First-principles data

Formula	Space group	System	Method	Remark	Result	lab value
rock-salt hafnium nitride	-	neutral N-site vacancy, 32-atom cell, Hf-rich growth conditions	PET-OMat-S (machine-learned potential)	-	defect formation enthalpy ΔHf -0.25 eV	-
Si8Ge7C	F-43m, No. 216	-	LDA	-	N(E) within ~0.4 eV of EF 0.090 states/eV per atom	-
Mn3Ga (0001) surface	P6_3/mmc, No. 194	8.1 Å thick film	LDA	-	avg. NN distance rNN 2.350 angstrom; film thickness t from the outermost nuclear positions 6.656 angstrom; shortest nearest-neighbor distance 2.263 angstrom	-
BaAg2As2	I4/mmm, No. 139	-	GGA-PBE	doubtful: it includes the strain energy of another functional's geometry	formation enthalpy -0.52 eV per atom	-
MoVS4	P-6m2, No. 187	P-for-S substitution (next to 3 Mo), substitution level 1/16	PBE+D3(BJ)	-	substitutional energy 1.77 eV	-
In3AlN4	Pm, No. 6	-	HSE06@PBE	-	calculated energy band gap 1.22 eV	-
Ge6Si	C2/m, No. 12	neutral Ge-site vacancy (site 5 of 6), simulation box of 42 atoms	GGA-PBE	doubtful	net spin magnetic moment per cell 0.379 Bohr magnetons; largest local magnetic moment (spin contribution) 0.053 Bohr magnetons	-
HfNi2Si2	I4/mmm, No. 139	-	GGA-PBE	doubtful: it includes the strain energy of another functional's geometry	formation enthalpy -0.74 eV per atom	-
SrSi2 (strontium disilicide)	R-3m, No. 166	-	GGA-PBE	-	N(E) within ~0.2 eV of EF 0.211 states/eV per atom; mean Fermi velocity ⟨vF⟩ 4.513 10⁵ m/s	-
Ti3CuAl2	P2/m, No. 10	-	LDA	-	N(E) within ~0.2 eV of EF 1.079 states/eV per atom; largest local magnetic moment (spin contribution) 0.000 Bohr magnetons	-
Ti2Pt2GeSi (11-20) surface	R3m, No. 160	4.2 Å thick film	r²SCANh	doubtful: the step to a band edge, which was taken from another method's bands, may not hold here	calculated minimum direct band gap 0.583 eV	-
Ga3As2Sb	I-4m2, No. 119	-	MACE-MPA-0 (machine-learned potential)	-	volume 25.7 Å^3/atom	-
PbZnS2 (11-20) surface	R3m, No. 160	7.8 Å thick film	r²SCAN	-	avg. NN distance rNN 2.400 angstrom; film thickness t from the outermost nuclear positions 6.248 angstrom; shortest nearest-neighbor distance 2.255 angstrom	-
IrCoGe2	P2_1, No. 4	-	GGA-PBEsol	-	a 4.733 angstrom; lattice parameter b 4.736 angstrom; c-axis lattice parameter 4.786 angstrom; D_calc 12.27 g/cc; avg. NN distance rNN 2.388 angstrom; β angle of the conventional unit cell 90.34 deg	-
Co	Fm-3m	(111) surface, 8.1 Å film	revPBE	-	N(E) within ~0.2 eV of EF 0.821 states/eV per atom; spin polarisation of the electronic states near the Fermi level -63.31 %; largest local magnetic moment (spin contribution) 1.825 Bohr magnetons	-
rock-salt calcium selenide	-	-	GGA-PBEsol	-	a 5.862 angstrom; D_calc 3.925 g/cc; avg. NN distance rNN 2.931 angstrom; average distance between Se and its 6 nearest neighbours 2.931 angstrom	a = 5.927 Å, density 3.82 g/cm³